First-principles data

Compound  Symmetry  System  Theory  Remark  Result
BeCd3S4  I-42m, tetragonal  -  r2SCAN  -  enthalpy of formation -0.90 eV per atom
CoAu2In2  P3m1, trigonal  -  HISS  doubtful  net magnetic moment of the simulation cell (spin only) 12.04 Bohr magnetons
CaY5Ag3  Amm2, orthorhombic  -  PET-OMat-S (machine-learned potential)  -  enthalpy of formation -0.16 eV per atom
CsRbHg3Sn2S8  P1, triclinic  -  r2SCAN  doubtful  hole eff. mass (directional harmonic avg.) 1.362 mₑ
HfPdSi2  Pmc21, orthorhombic  -  LDA  doubtful: it includes the strain energy of another functional's geometry  enthalpy of formation -0.53 eV per atom
RhCo  I41/amd  (100) surface, 5.4 Å film  r2SCAN  doubtful  vacuum work function 4.59 eV
YRu4P2  P42/mnm, tetragonal  -  vdW-DF2  doubtful: it includes the strain energy of another functional's geometry  enthalpy of formation -0.46 eV per atom
Nb8In  I4/mmm, tetragonal  -  PET-OMat-S (machine-learned potential)  -  enthalpy of formation 0.03 eV per atom
TiTa2Mo3  P4/mmm  -  PBEsol  -  electronic DOS in a window of about ±0.2 eV centered on the Fermi energy 1.089 states/eV per atom; polycrystalline shear modulus in the Voigt-Reuss-Hill approximation 57.93 GPa; aggregate Young's modulus Y (VRH) 159.9 GPa; C11 338.3 GPa; C12 155.9 GPa; C13 171.6 GPa
ordered Cd0.25Zn0.75S0.75Se0.25  Cm, monoclinic  (010) surface, 5.9 Å film  LDA  doubtful: it includes the strain energy of another functional's geometry  surface formation energy 0.63 J/m2
Sr3Cu2Ge3  Cmcm, orthorhombic  -  HSE12s  -  calculated band gap 0.00 eV
In4GaBAs6  P1, triclinic  neutral antisite Ga on the In sublattice (site 1 of 4), 36-atom cell  sX-LDA  -  calculated energy gap between occupied and unoccupied states 0.057 eV
VHf3TaS10  P3m1, trigonal  neutral Hf self-interstitial, 45-atom cell  r2SCAN  -  electronic DOS in a window of about ±0.4 eV centered on the Fermi energy 0.392 states/eV per atom; spin polarization P close to the Fermi level 33.19 %; highest spin moment of any atom 1.393 Bohr magnetons
Ta2Se  P4/nmm, tetragonal  sheet, 3 layers  r²SCAN+D3(BJ)+SOC  -  vacuum work function 3.68 eV
La4Au3Ag  Pm, monoclinic  substitutional Cd on the Ag site, 1 in 4  PBEsol  -  energy of substitution 0.12 eV
La4PdAg3  Pmm2, orthorhombic  neutral antisite Ag on the La sublattice (next to 3 Ag and 4 Pd), 32-atom cell  r2SCAN  -  average outward breathing displacement of the defect's nearest neighbours -0.018 Å; maximum host-atom displacement 0.272 Å